crystal & system & functional & remark & ΔE_vac relative to the adsorbate-free surface [eV] \\
\hline
dried a-SiO2 with strained, exposed Si atoms and 1.4 free OH groups per nm² & reacted EtSH (split into C2H5S (on Si) and H (on O)), adsorbed at a surface density of 0.69 × 10¹⁴ per cm² & r2SCAN on r2SCAN+rVV10 geometries & one small patch, and a learned potential made the glass; the surface is metastable, as it has a lower form; other products may be lower & 0.15 \\